orthorhombic DyCl₃ in Cmcm, no. 63; r2SCAN and r2SCAN+rVV10; ε∞: 3.59; ionic dielectric constant ε_ion: 4.38; refraction index: 1.89; optical birefringence: 0.186; reflectance in the transparent region below the gap: 0.095; αe: 10.4 Å³ per formula unit
CuFeV4O12 in C2; r2SCAN+U and HSE06; ε∞: 5.37; ionic dielectric constant ε_ion: 6.67; refraction index: 2.32; optical birefringence: 0.152; reflectance in the transparent region below the gap: 0.158; αe: 33.8 Å³ per formula unit
Ba2CuGe2O7 in P-421m; HSE06; ε∞: 3.10; refraction index: 1.76; optical birefringence: 0.045; reflectance in the transparent region below the gap: 0.076; αe: 19.3 Å³ per formula unit
fluorite-type HgF₂; HSE06; ε∞: 3.03; refraction index: 1.74; optical birefringence: 0.000; reflectance in the transparent region below the gap: 0.073; αe: 4.11 Å³ per formula unit
tetragonal Be₂CaN₂ in I4/mcm, no. 140; HSE06; ε∞: 4.58; refraction index: 2.14; optical birefringence: 0.022; reflectance in the transparent region below the gap: 0.132; αe: 6.80 Å³ per formula unit
rhombohedral CrAg₃F₆ in R3̄c, no. 167; HSE06; ε∞: 2.68; refraction index: 1.64; optical birefringence: 0.051; reflectance in the transparent region below the gap: 0.058; αe: 12.4 Å³ per formula unit
monoclinic RbMnF₄·H₂O in C2/c, no. 15; HSE06; ε∞: 2.20; refraction index: 1.48; optical birefringence: 0.045; reflectance in the transparent region below the gap: 0.038; αe: 7.79 Å³ per formula unit
monoclinic RbAuSe₂O₈ in C2/m, no. 12; r²SCAN; ε∞: 3.31; ionic dielectric constant ε_ion: 3.20; refraction index: 1.82; optical birefringence: 0.438; reflectance in the transparent region below the gap: 0.084; αe: 19.7 Å³ per formula unit